Simulation summary

- LaAsP4 in P21/m, #11: HSE06 + spin-orbit coupling undoped conductivity over relaxation time (best conducting, 300 K) 1.2e-05 ×10¹⁸ per Ω m s, undoped conductivity over relaxation time (best conducting, 600 K) 0.017 ×10¹⁸ per Ω m s, undoped conductivity over relaxation time (best conducting, 900 K) 0.25 ×10¹⁸ per Ω m s, undoped conductivity over relaxation time (second, 300 K) 7.1e-06 ×10¹⁸ per Ω m s, undoped conductivity over relaxation time (second, 600 K) 0.011 ×10¹⁸ per Ω m s, undoped conductivity over relaxation time (second, 900 K) 0.15 ×10¹⁸ per Ω m s
- FeOF in Pmn21, #31: DFT-HSE06 electronic permittivity 4.19, refractive index 2.05, birefringence 0.300, reflectance below the gap 0.118, electronic polarisability 4.08 Å³ per formula unit
- cubic InP in F-43m, #216, hole transport: r2SCAN + spin-orbit coupling Seebeck coefficient at 900 K (doping 1e+18 per cm³) 680 μV/K, Seebeck coefficient at 900 K (doping 1e+19 per cm³) 488 μV/K, Seebeck coefficient at 900 K (doping 1e+20 per cm³) 294 μV/K, Seebeck coefficient at 900 K (doping 1e+21 per cm³) 123 μV/K
- MoO(PO4) in Cc, #9: r2SCAN+U rms displacement at 298 K (O, a) 0.099 Å, rms displacement at 298 K (O, b) 0.092 Å, rms displacement at 298 K (O, c) 0.098 Å